First-principles data

## fluorinated monoclinic ZrO2(-111), with 18.0 F per nm², ligand transfer F* + Sn(acac)2 → acac* + SnF(acac), which hands acac to a top Zr atom (originally bonded to 5 F and 3 O), 1.33 nm² cell
r2SCAN+rVV10 results
remark: the starting site has a lower form; the surface is metastable, as it has a lower form
length of the new O-Zr bond in the product: 2.35 Å

## β-ZrF4(100) decorated with a single ZrF4 unit, ligand transfer F* + Hhfac → hfac* + HF, which hands hfac to the added Zr atom (originally bonded to 6 F), 1.54 nm^2 surface supercell
r2SCAN+rVV10 results
length of the new O-Zr bond in the product: 2.15 Å